Task: estimate the HSE result for a Zn atom (bonded to 1 H at 1.90 Å and 3 O at 1.91 to 1.99 Å; bonded to the added H; 1.1 Å into the amorphous InGaZnO4 from the interface) at an O vacancy with added H (charge +1; 0.4 Å into the amorphous SiO2 from the interface) in a stack of amorphous SiO2 on amorphous InGaZnO4 (remark: one small model of the interface).
Answer: intrinsic-atomic-orbital (IAO) charge of Zn (ground state) 1.52 e

Q: What does r²SCAN give for C-doped GaAs (F-43m, 3.4×10²⁰ cm⁻³, 1.56% of As sites substituted) (periodic dopants in charge state q = 0, undoped lattice parameters from r2SCAN, w/o SOC) (remark: not checked against measurements)?
A: The dopant scattering potential for holes (rms matrix element times cell volume, between states 0.48 Å⁻¹ apart and 0.20 eV from the band edge) is 9 eV Å³.

Q: What does RPBE + transition-state theory with r2SCAN vibrations give for the Ni surface vacancy on MnP-structured NiSi(010) with mixed Ni–Si termination (bulk-terminated surface) (remark: the same calculation in r2SCAN missed its lab check on pure metals' adatoms; its lowest form is Si vacancy plus Ni vacancy plus Si on Ni's site plus Ni adatom; a lower path may exist; a lower form of the defect may exist; this ideal face wouldn't be stable in equilibrium)?
A: The log10 of the defect's own diffusion coefficient in cm²/s at 300 °C (along [100]) is -6.3, the log10 of the surface mass-transport diffusivity δD in cm³/s at 100 °C (along [100], stoichiometric crystal) is -18.4, the log10 of the surface mass-transport diffusivity δD in cm³/s at 300 °C (along [100], stoichiometric crystal) is -15.0 and the log10 of the surface mass-transport diffusivity δD in cm³/s at 400 °C (along [100], stoichiometric crystal) is -14.1.

Q: What does detailed balance with unit sticking on rev-vdW-DF2 give for CHCCCH* on Si-terminated IrSi(011) (setting with b < a < c) (remark: this method missed its lab check on binding energies)?
A: The log10 of the desorption rate constant in s⁻¹ (200 °C) is -13.4, the log10 of the desorption rate constant in s⁻¹ (300 °C) is -7.8 and the log10 of the desorption rate constant in s⁻¹ (400 °C) is -3.9.

Task: estimate the HSE06-D3//r2SCAN+rVV10 result for F2 adsorbed on amorphous HfO2 with 6.7 OH per nm² (coverage 0.84 per nm², reacted: split into 2 × F (on Hf), 1 F-F bond opened) (remark: not checked against measurements; one small patch, and a learned potential made the glass).
Answer: reactive adsorption energy from the gas (negative if exothermic) -3.75 eV

Q: What does DD-r2SCAN give for Fe incorporated on the Al sublattice (Fe_{Al}) in alpha-aluminium oxide (R-3c) (total magnetic moment 2 μB for q = +1 and 3 μB for q = 0, metastable configuration at q = 0) (remark: a lower electronic state was found; such values missed their lab check)?
A: The emission width at 0 K (electron capture at charge +1) is 0.85 eV and the emission width at 0 K (hole capture at charge 0) is 0.71 eV.

Task: estimate the ωB97M-V/SMD//B3LYP-D4 with 12 explicit outer waters result for the aqueous ligand substitution [WO2(H3SiO4)(OH)(H2O)2] + H4SiO4 → [WO2(H3SiO4)2(H2O)2] + H2O (ligand, in any protonation state: silicate) (remark: not checked against measurements, and ωB97M-V/SMD's mean absolute error on binding constants is 1.8 log units).
Answer: log10 of the equilibrium constant at 25 °C 0.9 and standard Gibbs energy of reaction at 25 °C -4.9 kJ/mol

Q: What does r²SCAN give for the 96 O atoms in amorphous In-Ga-Zn-O (In:Ga:Zn = 4:2:3) (quenched sample no. 6, free of defects) (remark: not checked against measurements; a learned potential made the glass)?
A: The mean initial-state O 1s binding-energy shift (of the 11 bonded to 2 In and 1 Ga, relative to the mean of all) is -0.09 eV, the mean initial-state O 1s binding-energy shift (of the 11 bonded to 2 In, 1 Ga and 1 Zn, relative to the mean of all) is 0.13 eV, the mean initial-state O 1s binding-energy shift (of the 7 bonded to 2 In and 1 Zn, relative to the mean of all) is -0.29 eV, the mean initial-state O 1s binding-energy shift (of the 9 bonded to 2 In and 2 Zn, relative to the mean of all) is 0.15 eV, the mean initial-state O 1s binding-energy shift (of the 6 bonded to 3 In, relative to the mean of all) is -0.11 eV and the mean initial-state O 1s binding-energy shift (of the 7 bonded to 3 In and 1 Zn, relative to the mean of all) is 0.25 eV.

Q: What does r2SCAN-D4//ωB97X-D3(BJ) give for the gas-phase dissociative ionization e⁻ + ZnF(acac) → ZnF + acac⁺ (rearranged) + 2 e⁻ (acac: acetylacetonato) (remark: not checked against measurements)?
A: The thermochemical threshold energy at 0 K is 12.42 eV.

Q: What does r²SCAN give for strontium digallide (P6/mmm) (structure optimized with r2SCAN)?
A: The mean Fermi velocity is 6.55 ×10⁵ m/s.

Task: estimate the r²SCAN result for an O atom (bonded to 4 In; to 3 In without the defect; 2.35 Å from the defect) at interstitial H (charge -1; as H on metal; nearest metals In at 1.9 Å, In at 1.9 Å, In at 2.1 Å, In at 3.0 Å and In at 3.2 Å) in amorphous In-Zn oxide (In:Zn = 5:1) (remark: not checked against measurements; a learned potential made the glass; usually not the lowest form at this charge; without the cell's charged background, about 0.2 eV higher per unit of positive charge; with the core hole its sign may differ).
Answer: initial-state O 1s binding-energy shift (relative to its element's mean in the defect-free film) -0.08 eV and initial-state O 1s binding-energy shift (relative to the same atom without the defect) -0.17 eV

Q: What does DFT-LDA give for wurtzite GaN with Y on 8.33% of the cation sites (stress-free, one quasi-random Ga44Y4N48 cell) (remark: not checked against measurements)?
A: The lattice constant a is 3.206 Å and the lattice constant c is 5.173 Å.

Task: estimate the PBEsol on r2SCAN+rVV10 geometries result for BeO (rock salt) (stress-free, space group Fm-3m, pseudocubic axes a ≤ b ≤ c) (remark: not checked against measurements; the rock-salt cell is probably only metastable; the structure is a saddle, not a minimum).
Answer: mean Born effective charge of Be along a 2.22 e, mean Born effective charge of Be along b 2.22 e, mean Born effective charge of Be along c 2.22 e, mean Born effective charge of O along a -2.22 e, mean Born effective charge of O along b -2.22 e and mean Born effective charge of O along c -2.22 e

Q: What does r2SCAN-D4//PBE0-D3(BJ) give for the gas-phase reaction SiH3(NiPr2) + H2O → SiH2(NiPr2)(OH) + H2?
A: The reaction enthalpy at 298 K is -101.0 kJ/mol.

Q: What does r2SCAN on HSE06 geometries give for Cu on Zr's site in monoclinic ZrO2 (P21/c) (charge -2, spin 1/2, about C1 symmetry, nucleus: Cu with 4 O at 1.91 to 2.10 Å, part of the defect and with the most spin) (remark: transition-metal guests' couplings missed their lab check; the orbital term is left out, and may be large)?
A: The axial ⁶³Cu hyperfine coupling b (A∥ = a + 2b) is -254 MHz.

Q: What does harmonic transition-state theory on RPBE//rev-vdW-DF2 give for the surface reaction CHCHCHCH_ads → CHCHCHC_ads + H_ads on single-crystal Mo(110)?
A: The log10 of the forward rate constant in s⁻¹ (200 °C) is 8.5, the log10 of the forward rate constant in s⁻¹ (300 °C) is 9.4, the log10 of the forward rate constant in s⁻¹ (400 °C) is 10.0 and the log10 of the backward rate constant in s⁻¹ (300 °C, per site at unit coverages) is 5.6.

Q: What does rev-vdW-DF2 give for the band of the symmetric N-H stretch of weakly hydrogen-bonded NH2 bonded to Si (4 modes per cell) at the reacting site before the step N-MoF5* + NH3 → N-MoF4(NH2)* + HF (earlier: MoF6 binds at N-H and loses F as HF; one surface proton had also moved) on β-Si3N4(0001) with 6.0 NH2/nm² and 6.0 NH/nm² (cell covering 1.5 square nanometres)?
A: The mean length of the stretching bonds is 1.022 Å.

Task: estimate the r2SCAN+rVV10 result for a 4-layer stack of WSe2 in AbA BaB AcA CaC stacking (sites lettered from the bottom, anions in capitals).
Answer: spacing between the facing atomic planes of layers 1 and 2 (from the bottom) 3.259 Å, spacing between the facing atomic planes of layers 2 and 3 (from the bottom) 3.268 Å and spacing between the facing atomic planes of layers 3 and 4 (from the bottom) 3.259 Å

Q: What does RPBE ΔSCF on r2SCAN+rVV10 geometries give for a C atom (bonded to O and 2 C) of intact adsorbed acetylacetone (enol) on CoSi2(111) without adsorbates, its outer trilayer consisting of one Co plane between two Si planes (coverage 0.91 × 10¹⁴ cm⁻²) (remark: not checked against measurements)?
A: The core-level C 1s binding-energy shift (relative to C bonded to O and 2 C in gaseous Hacac, 1.31, 1.38 and 1.49 Å from its heavy neighbours, after adding the adsorbate-free surface's work function) is -1.96 eV.

Q: What does r2SCAN+rVV10 give for the reaction Mo(MeCp)(CO)2(NO) → Mo(MeCp)(CO)(NO)* + CO* (Mo(MeCp)(CO)2(NO) = dicarbonyl(methylcyclopentadienyl)(nitrosyl)molybdenum) at a full inhibitor layer of (dimethylamino)trimethylsilane (bound by SiMe3(NMe2) → SiC5H14N* + ½ H2; 2.0 per nm²) on clean W(110) (cell footprint 1.48 nm²) (remark: not checked against measurements; from a constrained structure, not a true saddle; the inhibitors move aside, over an unknown barrier; the top may be a constrained point on the way into the layer)?
A: The transition-state energy (relative to the separated reactants) is -0.09 eV and the shift of the transition-state energy by the inhibitor (inhibited less uninhibited surface, each at its best site) is 6.52 eV.

Task: estimate the PBE0-D3(BJ)//ωB97X-D3(BJ) result for the gas-phase protolysis Ir(EtCp)(cod) + HI → Ir(cod)I + EtCpH (EtCpH: 1-ethylcyclopentadiene, cod: 1,5-cyclooctadiene) (remark: the same calculation in ωB97M-V missed its lab check on activation energies; the saddle lies below the separated products).
Answer: activation enthalpy at 298 K (from separated reactants, singlet path) 49.1 kJ/mol

Q: What does r²SCAN give for a-In-Zn-O (In:Zn = 2:1) containing an H_i defect (mean for oxygen sites bound to 3 In) (remark: a learned potential made the glass; not checked against measurements)?
A: The energy relative to the average O site (charge +1) is -0.20 eV.

Q: What does HSE06 (relaxed in HSE06) give for F on O's site in amorphous In-Ga-Zn oxide (In:Ga:Zn = 5:1:3) (at an O site originally bonded to Zn at 1.99 Å, In at 2.05 Å, In at 2.09 Å, Fermi level at the conduction band minimum, against ½F2 and ½O2) (remark: a learned potential made the glass; not checked against measurements; one site in one model)?
A: The formation energy (charge +1) is -1.60 eV.

Q: What does DD-PBE0 on HSE06 geometries give for As at an interstitial site (As_{i}) in diamond cubic elemental silicon (charge 0, spin 1/2, about Cs symmetry, nucleus: Si with 4 Si at 2.36 Å, 5.29 Å from the atom with the most spin, mean of 2 alike)?
A: The net spin on the atom (in its Voronoi cell) is 0.009 electrons.